DFT results

Formula & Space group & Method & Long-wavelength refractive index & High-frequency dielectric constant & Index of refraction at 589 nm & Long-wavelength Δn & Optical birefringence at 589 nm & Photon energy at which the direct absorption coefficient reaches 1 μm⁻¹ [eV] \\
\hline
CdRbSb & P63/mmc & r2SCAN+rVV10 shifted to the HSE06 gap & 3.22 & 10.4 & 3.24 & 1.308 & 0.871 & 0.77 \\